{"formula": "AlHCl2* → AlHCl* + Cl* on Mo(110)", "xc": "RPBE//rev-vdW-DF2", "remark": "no saddle was found on the path", "energy of the proposed path's top above the adsorbed reactant [eV]": 0.00, "energy of the proposed path's top relative to the gas-phase reactant [eV]": -1.67}
{"formula": "elementary step SiH3OH* + * → SiH2OH* + H* on Mo3Si(110) with Si termination", "xc": "optB88-vdW//rev-vdW-DF2", "remark": "the same calculation in rev-vdW-DF2 missed its lab check; no saddle was found on the path; the top lies below the separated reactants or products", "energy of the proposed path's top above the adsorbed reactant [eV]": 0.20, "energy of the proposed path's top relative to the gas-phase reactant [eV]": -1.24}
{"formula": "reaction Mo(CH3C(CH2)(CH3)N)((CH3)3CN)* → Mo((CH3)3CN)* + CH3C(CH2)(CH3)N* on Si-terminated tetragonal MoSi2(112)", "xc": "RPBE//rev-vdW-DF2", "remark": "a much lower path may exist; no saddle, and the path may rise further", "energy of the proposed path's top above the adsorbed reactant [eV]": 1.42}
{"formula": "reaction Ti(CH3CH(CH3)O)* → Ti* + CH3CH(CH3)O* on Si-terminated C54-TiSi2(111)", "xc": "RPBE//rev-vdW-DF2", "remark": "no saddle was found on the path", "energy of the proposed path's top above the adsorbed reactant [eV]": 1.27}
{"formula": "elementary step Al(CH3)2I* + * → Al(CH3)I* + CH3* on Al-terminated Al3Ta(110)", "xc": "rev-vdW-DF2", "remark": "this method missed its lab check; no saddle was found on the path; the top lies below the separated reactants or products", "energy of the proposed path's top above the adsorbed reactant [eV]": 0.02, "energy of the proposed path's top relative to the gas-phase reactant [eV]": -1.59}
{"formula": "reaction Sc(Me-amd)(Cp)* → Sc(Cp)* + Me-amd* on Al/Sc-terminated Al3Sc(111)", "case": "Me-amd: N,N'-dimethylacetamidinate", "xc": "RPBE//rev-vdW-DF2", "remark": "no saddle, and the path may rise further; the top lies below the separated reactants or products", "energy of the proposed path's top above the adsorbed reactant [eV]": 0.64}
{"formula": "reaction Ir(C2H4)2(Cp)* → Ir(cyclo[CCHCHCHCH])(C2H4)2* + H* on Ir(111)", "xc": "RPBE//rev-vdW-DF2", "remark": "the barrier may be too low, as DFT didn't follow the whole path; no saddle, as the path falls straight to the products; the reactant is unbound in this method, so this means little", "energy of the proposed path's top above the adsorbed reactant [eV]": 0.35}
{"formula": "reaction AlH3(N(CH3)3)* → AlH2(N(CH3)3)* + H* on Ru(0001) precovered with 13.8 Al per nm²", "case": "1.02 nm² of surface per periodic cell", "xc": "rev-vdW-DF2", "remark": "this method missed its lab check on clean surfaces' barriers; an adsorbed state may be short-lived; the surface itself rearranges; no saddle, as the path falls straight to the products; further bonds break past the saddle; the top lies below the separated reactants or products", "energy of the proposed path's top above the adsorbed reactant [eV]": -0.02}
{"formula": "loss of one Cl atom from adsorbed RhCl(CO)2 to the Rh(111) surface, leaving Rh(CO)2* and Cl*, at a chlorine precoverage of 6.0 atoms per nm²", "case": "1.01 nm² of surface per periodic cell", "xc": "r²SCAN+rVV10//rev-vdW-DF2", "remark": "the same calculation in rev-vdW-DF2 missed its lab check on clean surfaces' barriers; an adsorbed state may be short-lived; no saddle, and the path may rise further; the slab's lower magnetic state isn't used", "energy of the proposed path's top above the adsorbed reactant [eV]": 2.39}
{"formula": "SiHBr2* → SiHBr* + Br* on the Si-terminated tetragonal WSi2(112) surface", "xc": "RPBE//rev-vdW-DF2", "remark": "no saddle, as the path falls straight to the products", "energy of the proposed path's top above the adsorbed reactant [eV]": 0.17}
{"formula": "reaction O2* → 2 O* on Ru/Si-terminated CsCl-type RuSi(110)", "xc": "rev-vdW-DF2", "remark": "this method missed its lab check; it probably has a faster way to split; no saddle was found on the path", "energy of the proposed path's top above the adsorbed reactant [eV]": 0.00, "energy of the proposed path's top relative to the gas-phase reactant [eV]": -1.60}
{"formula": "the reaction Al(N(CH3)2)(Cp)* → Al(N(CH3)2)* + (Cp)* on Al/Ni-terminated NiAl(110)", "xc": "r²SCAN+rVV10//rev-vdW-DF2", "remark": "the same calculation in rev-vdW-DF2 missed its lab check; no saddle was found on the path", "energy of the proposed path's top above the adsorbed reactant [eV]": 0.93}